DFT results

wurtzite GaN in P63mc, Nb on Ga's site, charge +2, atom: Ga with 4 N at 1.92 to 2.03 Å, 3.3 Å from the defect by HSE06 ΔSCF on r2SCAN geometries (remark: such values missed their lab check, which had only other elements) => core-level Ga 2p binding-energy shift (relative to the perfect crystal) 0.96 eV
an adlayer of CH2CHCHCH2 on Mo(110), 1.12 nm² cell by optB88-vdW//rev-vdW-DF2 => mean adsorption energy per adsorbate (negative if bound) (0.9 per nm²) -2.67 eV, mean adsorption energy per adsorbate (negative if bound) (1.8 per nm²) -2.65 eV, mean adsorption energy per adsorbate (negative if bound) (2.7 per nm²) -2.57 eV, mean adsorption energy per adsorbate (negative if bound) (3.6 per nm²) -2.36 eV
β-Si3N4 in P63/m, Al on Si's site next to interstitial O, charge 0, spin 1/2, about C1 symmetry, nucleus: O with 1 N at 1.44 Å and 1 Al at 1.99 Å, part of the defect and with the most spin by r2SCAN on HSE06 geometries => quadrupole coupling eQVzz/h of ¹⁷O 13.7 MHz, net spin on the atom (in its Voronoi cell) 0.418 electrons
gas-phase dissociation GaCl3(PMe3) → GaCl2(PMe3) + Cl by ωB97M-V//ωB97X-D3(BJ) (remark: not checked against measurements) => bond dissociation energy at 0 K 4.48 eV
(100) crystal plane of beta-phase ZrF4, as a surface, reaction Zr* + 4 F* + Hhfac(g) → Zr vacancy + ZrF3(hfac)(g) + HF(g) at a top Zr atom (originally bonded to 6 F), surface unit cell of 1.54 nm² by rev-vdW-DF2//r2SCAN+rVV10 (remark: r2SCAN+rVV10 missed its lab check on which materials etch) => overall reaction energy per atom removed 2.59 eV
ScF3(100) at its fivefold site, reaction Sc(OCH3)* + F* + CH3OH(g) → Sc(OCH3)2* + HF(g) at a top Sc atom (originally bonded to 5 F), 1.62 nm² cell by r2SCAN+rVV10 (remark: not checked against measurements) => reaction energy of the ligand's uptake 0.54 eV
unsupported 5-cation-layer (111) slab cleaved from ferroelectric o-ZrO2 (Pca21), c-axis polarization, 46 Å² cell, 1 H2O added to each surface, 1 H⁺ relocated from the positively poled to the negatively poled surface by r2SCAN+rVV10 (remark: not checked against measurements) => change from the bulk in the spacing between cation layers 1 and 2 (counted from the polarization's positive face) 0.3 %, change from the bulk in the spacing between cation layers 2 and 3 (counted from the polarization's positive face) -0.2 %, change from the bulk in the spacing between cation layers 3 and 4 (counted from the polarization's positive face) 0.0 %, change from the bulk in the spacing between cation layers 4 and 5 (counted from the polarization's positive face) 0.0 %
low quartz (silica), O_i–Sn_Si, charge state -2 by r²SCAN => Bader charge of Si (one atom 2.9 Å from the defect's centre) 3.23 e, Bader charge of O (one atom 3.0 Å from the defect's centre) -1.62 e, Bader charge of O (one atom 3.1 Å from the defect's centre) -1.58 e, Bader charge of Si (one atom 3.2 Å from the defect's centre) 3.22 e, Bader charge of O (mean over 3 atoms 3.3 Å from the defect's centre) -1.62 e, Bader charge of Si (one atom 3.6 Å from the defect's centre) 3.22 e
gaseous ReI2, name: rhenium diiodide by binary-encounter-Bethe (BEB) theory on Hartree-Fock orbitals with an ωB97M-V threshold (remark: not checked against measurements; Hartree-Fock's electronic state may differ from DFT's) => peak total electron-impact ionization cross section 15.4 Å², electron energy at the peak of the ionization cross section 56 eV
hydroxylated monoclinic HfO2(-111), with 2.3 terminal OH and 2.3 bridging OH per nm², Hf atom (bonded to 4 N, and to 2 O of the surface) of intact adsorbed Hf(NMe2)4, coverage 0.76 per nm² by PBEsol ΔSCF on r2SCAN+rVV10 geometries (remark: its lab check passed, but had no case like this; at best metastable, as a reacted form is lower; less sure for a transition metal in a compound) => core-level Hf 4f7/2 binding-energy shift (relative to the substrate's own line) -0.38 eV
(Li, Zr)-codoped w-GaN with Li on 2.08% and Zr on 4.17% of cation sites, unstressed, disorder represented by a single Ga45Zr2LiN48 quasirandom cell by HSE (remark: not checked against measurements) => static permittivity perpendicular to c (at fixed strain) 9.64, static permittivity along c (at fixed strain) 11.01
the gas-phase dissociative ionization e⁻ + TeCl(SH) → TeCl + SH⁺ + 2 e⁻ by PBE0-D3(BJ)//ωB97X-D3(BJ) (remark: not checked against measurements) => thermochemical threshold energy at 0 K 12.63 eV